Calculated properties

Calculations on Al3 Pb2 in Immm (same cell size and shape as Ga2Al3) with DFT (PBEsol) yield a density of states within about 0.2 eV of the Fermi energy of 0.396 states/eV per atom.

Calculations on C1 Si1 W2 in R-3m with DFT (PBEsol) yield a density of states within about 0.2 eV of the Fermi energy of 0.621 states/eV per atom and a mean carrier speed at the Fermi energy of 5.160 10⁵ m/s.

With DFT (PBE), we obtain for Hf4Cr2CN in P-3m1 a density of states within about 0.2 eV of the Fermi energy of 0.612 states/eV per atom, a near-E_F spin polarization of 1.66 % and a maximum site-projected spin moment of 2.503 μB.

Calculations on B2 Co2 La1 in I4/mmm with r2SCAN meta-GGA yield a density of states within about 0.2 eV of the Fermi energy of 0.400 states/eV per atom.

Calculations on Se4 Sn1 V1 in P-3m1 (-1.5% [11-20] uniaxial strain) with DFT-LDA yield a density of states within about 0.2 eV of the Fermi energy of 0.436 states/eV per atom, a near-E_F spin polarization of 65.40 % and a maximum site-projected spin moment of 1.516 μB.

With DFT (PBEsol), we obtain for B2 Bi3 In2 P1 in Pmm2 a density of states within about 0.2 eV of the Fermi energy of 0.392 states/eV per atom.

Calculations on Co1 Mo3 in P4/mmm (same cell size and shape as Fe3Co) with r2SCAN meta-GGA yield a density of states within about 0.2 eV of the Fermi energy of 0.760 states/eV per atom, a mean carrier speed at the Fermi energy of 5.305 10⁵ m/s, a near-E_F spin polarization of 5.98 % and a maximum site-projected spin moment of 1.409 μB.

With DFT-LDA, we obtain for TiAs in Fm-3m a density of states within about 0.2 eV of the Fermi energy of 0.738 states/eV per atom, a mean carrier speed at the Fermi energy of 4.499 10⁵ m/s, an arithmetic mean of the Voigt and Reuss shear moduli of 72.22 GPa, an isotropic Young's modulus in the Voigt–Reuss–Hill (VRH) scheme of 184.2 GPa, a C11 of 329.2 GPa and a C12 of 39.87 GPa.

With DFT (PBE), we obtain for Si2GeSn in R3m (-1% uniaxial strain along [0001]) a density of states within about 0.2 eV of the Fermi energy of 0.054 states/eV per atom.

With PBE+D3, we obtain for Ag2 Li1 Sb1 in Fm-3m a density of states within about 0.2 eV of the Fermi energy of 0.116 states/eV per atom.

With DFT (PBE), we obtain for Ge1 Pd2 Si1 in Pmc21 (same cell size and shape as Ni2SiGe) a density of states within about 0.2 eV of the Fermi energy of 0.192 states/eV per atom.

Calculations on HfMoSeTe3 in P3m1 (-1% biaxial strain in the (0001) plane) with rev-vdW-DF2 yield a density of states within about 0.2 eV of the Fermi energy of 0.354 states/eV per atom, a strain energy per atom of 1.511 meV atom⁻¹ and an avg. in-plane stress (+ = tension) of -0.931 GPa.

Calculations on Cu1 Li2 Rb1 S2 in P-6m2 with DFT (PBEsol) (remark: doubtful) yield a density of states within about 0.2 eV of the Fermi energy of 0.041 states/eV per atom.

Calculations on Al1 C1 Ta1 Ti1 in P-3m1 with DFT (PBEsol) yield a density of states within about 0.2 eV of the Fermi energy of 0.271 states/eV per atom.

Calculations on Ag1 Mo1 in P4/mmm (biaxially strained by -1.2% in the (001) plane) with r2SCAN+rVV10 yield a density of states within about 0.2 eV of the Fermi energy of 0.629 states/eV per atom and a mean carrier speed at the Fermi energy of 6.240 10⁵ m/s.

With DFT (PBEsol), we obtain for Ag2 Ni1 Sn1 in P4/nmm a density of states within about 0.2 eV of the Fermi energy of 0.435 states/eV per atom.

With DFT (PBEsol), we obtain for B4 Fe3 Ni1 in Cm a density of states within about 0.2 eV of the Fermi energy of 0.653 states/eV per atom, a near-E_F spin polarization of -30.96 % and a maximum site-projected spin moment of 1.035 μB.

Calculations on L11 NiCu in R-3m with DFT (PBEsol) yield a density of states within about 0.2 eV of the Fermi energy of 0.852 states/eV per atom, a mean carrier speed at the Fermi energy of 3.478 10⁵ m/s and a ΔE (vs. P4/mmm phase) of -37.49 meV atom⁻¹.

Calculations on ThCr2Si2-type KNi2Se2 in I4/mmm (at 4.5 GPa) with DFT (PBE) yield a density of states within about 0.2 eV of the Fermi energy of 1.055 states/eV per atom.

With DFT (PBEsol), we obtain for Cd2 Mg2 Se1 Te3 in Pmmm (remark: doubtful) a density of states within about 0.2 eV of the Fermi energy of 0.186 states/eV per atom.

With WC, we obtain for Al2 C1 Ge1 Mg1 in P3m1 (-1.2% [0001] uniaxial strain) a density of states within about 0.2 eV of the Fermi energy of 0.155 states/eV per atom.

Calculations on Hf1 Si4 V2 Zr1 in Pmm2 (5 GPa) with r2SCAN meta-GGA yield a density of states within about 0.2 eV of the Fermi energy of 0.427 states/eV per atom.

Calculations on alpha-Sn with LDA+SOC yield a density of states within about 0.2 eV of the Fermi energy of 0.073 states/eV per atom.

With DFT (PBEsol), we obtain for B20 MnSi (biaxially strained by +1% in the (001) plane) a density of states within about 0.2 eV of the Fermi energy of 0.667 states/eV per atom, a near-E_F spin polarization of -42.13 %, a maximum site-projected spin moment of 0.947 μB, a strain energy per atom of 3.081 meV atom⁻¹ and an avg. in-plane stress (+ = tension) of 4.513 GPa. Experiment gives unstrained MnSi (cubic B20, P213) an ordered moment of 0.4 μB (for Mn, helimagnetic ordered state).